{"formula": "Sc2VMoC4", "sg": "R-3m", "xc": "DFT (r2SCAN)", "magnetization M [μ_B/atom]": 0.00}
{"formula": "Sn4WO11", "sg": "P-1", "xc": "DFT (r2SCAN)", "magnetization M [μ_B/atom]": 0.00}
{"formula": "L12 TiIr3", "xc": "DFT (r2SCAN)", "magnetization M [μ_B/atom]": 0.00}
{"formula": "Lu2MgTiO6", "sg": "P21/c", "xc": "DFT (r2SCAN)", "magnetization M [μ_B/atom]": 0.00}
{"formula": "Bi4In8Ga4O21", "sg": "Cm", "xc": "DFT (r2SCAN)", "magnetization M [μ_B/atom]": 0.00}
{"formula": "ordered Mg0.25Cd0.75", "sg": "Pm-3m", "xc": "DFT (r2SCAN)", "magnetization M [μ_B/atom]": 0.00}
{"formula": "Ag6SF2", "sg": "P-31m", "xc": "DFT (r2SCAN)", "magnetization M [μ_B/atom]": 0.00}
{"formula": "Rb3Po4O12", "sg": "Im-3m", "xc": "DFT (r2SCAN)", "magnetization M [μ_B/atom]": 0.00}